DFT results

Calculations on a substitutional Ti impurity at the Nb site (Ti_Nb) in YNbSe4 (P2/m, No. 10) (1/4 substitution) with optB88-vdW (remark: doubtful: it includes the strain energy of another functional's geometry) yield an energy of substitution of -0.76 eV.
Calculations on Nb substituting for Hf (site 1 of 2) in D024 HfPt3 (P63/mmc) (1 in 8) with PBEsol yield an energy of substitution of 2.10 eV.
Calculations on a substitutional Li impurity at the Cu site (Li_Cu) in delafossite CuAlO2 (R-3m, No. 166) (1/7 substitution) with r2SCAN yield an energy of substitution of -1.93 eV.
With PBE, we obtain for a substitutional Sn impurity at the Ga site (Sn_Ga) in GaSc2N3 (P-3m1, No. 164) (1/4 substitution) an energy of substitution of 1.24 eV.
With SevenNet-l3i5 (machine-learned potential), we obtain for F substituting for O (next to 1 Pt and 2 Ru) in RuPtO4 (Cmmm) (1 in 16) an energy of substitution of -0.70 eV.
With PBE, we obtain for a substitutional In impurity at the Mg site (In_Mg) (site 2 of 2) in Mg2CdZnO4 (Cm, No. 8) (1/8 substitution) an energy of substitution of 2.92 eV.
With PET-OMat-S+D3(BJ) (machine-learned potential), we obtain for Sb substituting for Mo in MoWS4 (P-6m2) (1 in 4) an energy of substitution of 5.36 eV.
Calculations on Te substituting for S in Cd3SeS2 (Imm2) (1 in 10) with PBEsol (remark: doubtful: it relaxed to a cell whose proportions differ from the given one's by over 8%) yield an energy of substitution of 0.68 eV.
With PBEsol, we obtain for a substitutional B impurity at the Si site (B_Si) in TiSiO4 (C2, No. 5) (1/6 substitution) an energy of substitution of 3.97 eV.
With r²SCAN+D3(BJ), we obtain for a substitutional Cl impurity at the Se site (Cl_Se) (next to 2 Sn and 1 Ta) in TaSnS2Se2 (Pm, No. 6) (1/8 substitution) an energy of substitution of -1.08 eV.
With PBE, we obtain for a substitutional Al impurity at the Nb site (Al_Nb) in TaNbSe2Te2 (P-6m2, No. 187) (1/4 substitution) (remark: doubtful: it includes the strain energy of another functional's geometry) an energy of substitution of 1.99 eV.
With revPBE, we obtain for a substitutional Ta impurity at the Ti site (Ta_Ti) in Mg2TiGeO6 (R3, No. 146) (1/4 substitution) (remark: doubtful: it includes the strain energy of another functional's geometry) an energy of substitution of 1.55 eV.